DFT results

wurtzite-type Al0.67Sc0.33N(0001) capacitor with Ti-terminated TiN(111) electrodes at zero bias, 8 cation planes thick, ordered alloy with zigzag chains of the rarer cation, rock-salt TiN strained to fit the film, abrupt single-domain model, with 1/3 N removed and 1/3 O added for each outermost cation at its top interface
functional: LDA on r2SCAN+rVV10 geometries
remark: not checked against measurements; the electrode is strained by up to 5.6%
energy difference between the polarities (polarized up minus down): -0.66 J/m²

(001)-oriented ferroelectric PbTiO3 film (P4mm) sandwiched between short-circuited VN(001) electrodes, 16 cation planes, TiO2-terminated bottom and PbO-terminated top, rock-salt VN electrodes strained to the film, abrupt single-domain model
functional: PBEsol with a finer k-mesh on r2SCAN+rVV10 geometries
remark: not checked against measurements; the electrode is strained by up to 5.3%
energy difference between the polarities (polarized up minus down): 0.11 J/m²

(001)-oriented polar orthorhombic Hf0.5Zr0.5O2 (space group Pca2_1) between short-circuited (110)-oriented tungsten electrodes, 8 cation planes thick, ordered alloy, bcc W strained to fit the film, abrupt single-domain model, polarization counted from cubic fluorite, with Sr in place of all the outermost cations and 1 O removed for each outermost cation at its top interface
functional: PBEsol with a finer k-mesh on r2SCAN+rVV10 geometries
remark: not checked against measurements; an energy is sensitive to the k-mesh
energy difference between the polarities (polarized up minus down): 0.04 J/m²

shorted capacitor of polar (Pca21) Hf0.5Zr0.5O2 (001) on Ti-ended TiN(111) and under Nb-ended NbN(111), 8 cation planes thick, ordered alloy, rock-salt TiN and rock-salt NbN strained to fit the film, abrupt single-domain model, polarization counted from cubic fluorite
functional: RPBE on r2SCAN+rVV10 geometries
remark: not checked against measurements; an electrode reconstructed
energy difference between the polarities (polarized up minus down): -0.37 J/m²

a shorted capacitor of polar (Pca21) ZrO2 (001) between W(110) electrodes, 8 cation planes thick, bcc W strained to fit the film, abrupt single-domain model, polarization counted from cubic fluorite, with 1/2 O added and 1/2 H added for each outermost cation at its top interface
functional: PBEsol with a finer k-mesh on r2SCAN+rVV10 geometries
remark: not checked against measurements
energy difference between the polarities (polarized up minus down): 0.08 J/m²

ferroelectric Pca2_1 Hf0.5Zr0.5O2(001) film sandwiched between Ti-terminated TiN(111) electrodes under short-circuit conditions, 8 cation planes thick, ordered alloy, rock-salt TiN strained to fit the film, single domain, polarization counted from cubic fluorite, with Si in place of all the outermost cations at its top interface
functional: PBEsol with a finer k-mesh on r2SCAN+rVV10 geometries
remark: not checked against measurements; an interface reacted
energy difference between the polarities (polarized up minus down): -0.04 J/m²